formula  space group  system  theory  remark  ⁷³Ge hyperfine principal value A_1 (ordered by increasing magnitude) [MHz]  ⁷³Ge principal hyperfine coupling constant of intermediate magnitude [MHz]  largest-magnitude principal value of the ⁷³Ge hyperfine tensor [MHz]
Ge  -  divacancy (V_{Ge}–V_{Ge}), at the measured lattice, charge -2, spin 1, about C2h symmetry, nucleus: Ge with 4 Ge at 2.45 to 2.52 Å, 2.52 Å from the atom with the most spin, mean of 4 alike  HSE06  the ground state is unsure; probably depends on the cell's size; the isotropic part lacks core polarization  -5.32  -5.49  -8.42
zinc-blende SiGe  F-43m  interstitial Ge, an ordered alloy, charge +1, spin 1/2, about Cs symmetry, nucleus: Ge with 3 Si at 2.39 to 2.42 Å and 1 Ge at 2.48 Å, 3.19 Å from the atom with the most spin  HSE06  this charge is never the stable one; the isotropic part lacks core polarization  -17.7  -18.1  -21.5
α-quartz GeO₂  -  B replacing Ge (B_{Ge}), charge +1, spin 1, about C1 symmetry, nucleus: Ge with 4 O at 1.73 to 1.81 Å, 3.35 Å from the atom with the most spin  HSE06  a lower, rearranged state exists; the isotropic part lacks core polarization  5.13  5.25  5.34